Al2AsIn2Sb3 (Pm, monoclinic), As_Al (q = 0) defect (next to 1 As and 3 Sb), pure-element reservoirs, 32-atom supercell
functional: LDA
remark: doubtful: it includes the strain energy of another functional's geometry
formation enthalpy: 1.42 eV

Cu2PdSe4 (Imma, orthorhombic), V_Pd (q = 0) defect, pure-element reservoirs, 28-atom supercell
functional: PBEsol
formation enthalpy: 2.07 eV

Cu6GeSe8Ti (I-4m2, tetragonal), V_Se (q = 0) defect (next to 3 Cu and 1 Ti), pure-element reservoirs, 32-atom supercell
functional: PET-OMAD-S (machine-learned potential)
formation enthalpy: 2.14 eV

CuHf4Zn3 (P4/mmm, tetragonal), Hf_Zn (q = 0) defect (site 2 of 2), pure-element reservoirs, 32-atom supercell
functional: MACE-MPA-0 (machine-learned potential)
formation enthalpy: 1.19 eV

Al5Mn2Sc (I4/mmm, tetragonal), V_Sc (q = 0) defect, pure-element reservoirs, 32-atom supercell
functional: MS-B86bl
remark: doubtful: it includes the strain energy of another functional's geometry
formation enthalpy: 2.58 eV

CdKN3O6 (R3, rhombohedral), O_i (q = 0) defect, pure-element reservoirs, 33-atom supercell
functional: r²SCAN
formation enthalpy: -0.24 eV

CuS3SrY (Cmcm, orthorhombic), V_Y (q = 0) defect, pure-element reservoirs, 36-atom supercell
functional: r²SCAN
formation enthalpy: 8.42 eV

Hf2TiZrO8 (I-4), neutral Zr-on-Hf antisite (8-fold site), 48-atom cell, from the pure elements
functional: r²SCAN
remark: doubtful
formation enthalpy: 0.12 eV

Br2FY, V_Br (q = 0) defect in a sheet, pure-element reservoirs, 36-atom supercell
functional: PBEsol
formation enthalpy: 3.99 eV

LaNbSi3 (P63/mmc, hexagonal), V_Nb (q = 0) defect, pure-element reservoirs, 30-atom supercell
functional: SCAN+rVV10
remark: doubtful: it includes the strain energy of another functional's geometry
formation enthalpy: 3.36 eV

Mo3S2Te6W (Cm, monoclinic), V_Te (q = 0) defect (site 5 of 6), pure-element reservoirs, 24-atom supercell
functional: r2SCAN+rVV10
formation enthalpy: 2.98 eV

NaHgF3 (R3c), neutral Na-on-Hg antisite, 40-atom cell, from the pure elements
functional: LDA
remark: doubtful: it includes the strain energy of another functional's geometry
formation enthalpy: -1.76 eV

gadolinium orthoaluminate (Imma, orthorhombic), V_Al (q = 0) defect, pure-element reservoirs, 40-atom supercell
functional: r²SCAN
remark: doubtful: the cells may be in different spin or electronic states, so their differences needn't come from the stated change
formation enthalpy: 13.47 eV

AcI6Na2Rb (R3, rhombohedral), V_Na (q = 0) defect (site 2 of 2), pure-element reservoirs, 30-atom supercell
functional: r2SCAN+rVV10
remark: doubtful: it includes the strain energy of another functional's geometry
formation enthalpy: 4.13 eV

Hg3S2Se (Cm, monoclinic), V_Hg (q = 0) defect (next to 3 S and 1 Se), pure-element reservoirs, 36-atom supercell
functional: HSE06
remark: doubtful: it includes the strain energy of another functional's geometry
formation enthalpy: 3.21 eV

As3GaIn5P3 (Pm, monoclinic), Ga_In (q = 0) defect (site 5 of 5), pure-element reservoirs, 24-atom supercell
functional: r2SCAN+rVV10
formation enthalpy: 0.02 eV